When the reaction O-H* + MoO2Cl2 → O-MoO2Cl* + HCl at a full inhibitor layer of butyltrihydroxysilane (bound by Si(nBu)(OH)3 + OH* → SiC4H11O3* + H2O; 3.6 per nm²) on amorphous Al2O3 film surface with an areal OH density of 7.2/nm² (1.11 nm² supercell) is calculated with r²SCAN+rVV10 (remark: not checked against measurements; from a constrained structure, not a true saddle; one patch of a glass that a learned potential made; the slab has a lower form), the transition-state energy (relative to the separated reactants) is 0.29 eV and the activation barrier (from the adsorbed state) is 1.13 eV. We ran optB88-vdW//rev-vdW-DF2 on the elementary step N2H4* → NH2NH* + H* over Mo(110) in the presence of 1.7 adsorbed PhEt molecules per nm² (1.75 nm² cell, PhEt: ethylbenzene) (remark: the same calculation in rev-vdW-DF2 missed its lab check on clean surfaces' barriers; the search may have missed a lower arrangement of the layer) and found that its activation barrier from the adsorbed reactant is 0.48 eV and its reverse activation barrier from the separately adsorbed products is 1.90 eV. We ran DFT (r2SCAN) on an O atom (bonded to 4 In; 3.58 Å from the defect) at an O vacancy (charge 0; the missing O was bonded to 4 In; nearest metals In at 1.7 Å, In at 2.3 Å, In at 2.6 Å, In at 2.7 Å and Ga at 3.4 Å) in amorphous In-Ga-Zn-O (In:Ga:Zn = 10:1:1) (remark: not checked against measurements; a learned potential made the glass; it may ionize in a larger cell; with the core hole its sign may differ) and found that its initial-state O 1s binding-energy shift (relative to its element's mean in the defect-free film) is -0.25 eV and its initial-state O 1s binding-energy shift (relative to the same atom without the defect) is -0.01 eV. We ran RPBE//rev-vdW-DF2 on N2H4 adsorbed on a (0001) ruthenium surface already carrying 1.9 ethylcyclopentadienyl ligands per square nanometer (surface cell area 1.59 nm²) (remark: the same calculation in rev-vdW-DF2 missed its lab check on clean surfaces) and found that its adsorption energy (negative if bound) is 0.15 eV. When orthorhombic Pd2Y3Si3 in Cmcm (relaxed using the r2SCAN functional, a the shortest axis and c the longest) is calculated with PBEsol + Boltzmann transport with a constant relaxation time (remark: the same calculation in r2SCAN missed its lab check on Hall coefficients for a constant mean free path; so anisotropic that a polycrystal's value can lie far from the mean), the ordinary weak-field Hall coefficient at 295 K (negative if electron-like) (field along a) is -5.87 ×10⁻¹⁰ m³/C, the ordinary weak-field Hall coefficient at 295 K (negative if electron-like) (field along b) is 6.25 ×10⁻¹⁰ m³/C, the ordinary weak-field Hall coefficient at 295 K (negative if electron-like) (field along c) is 10.5 ×10⁻¹⁰ m³/C and the ordinary weak-field Hall coefficient at 295 K (negative if electron-like) (averaged over directions) is 3.64 ×10⁻¹⁰ m³/C. We ran HSE06 on r²SCAN+rVV10 geometries on Ruddlesden-Popper Sr2TiO4 with 2 La for Sr and 2 Na for Sr in 4 formula units (lowest arrangement found, stress-free, space group Cmm2) (remark: not checked against measurements) and found that its calculated band gap is 3.71 eV. We ran detailed balance with unit sticking on r²SCAN+rVV10//rev-vdW-DF2 on HN(CH3)2* on Co/Si-terminated CoSi(100) (remark: the same calculation in rev-vdW-DF2 missed its lab check on binding energies; the slab's lower magnetic state isn't used) and found that its log10 of the desorption rate constant in s⁻¹ (200 °C) is 0.7, its log10 of the desorption rate constant in s⁻¹ (300 °C) is 3.5 and its log10 of the desorption rate constant in s⁻¹ (400 °C) is 5.5. When the etch step (*Si)3Si• + CF3I(g) → (*Si)3SiI + CF3(g) (the dangling bond taking I from CF3I) on Si(111), with one F on each top Si atom (1.15 nm² cell) is calculated with HSE06-D3(BJ)//r²SCAN+rVV10 with a CCSD(T) cluster correction (remark: not checked against measurements), the adsorption energy before reaction (negative if bound) is -0.35 eV, the reaction energy (from the separated reactants to the separated products) is -0.67 eV, the reaction energy (from the separated reactants to the adsorbed products, before desorption) is -0.77 eV and the desorption energy of the gaseous product is 0.10 eV.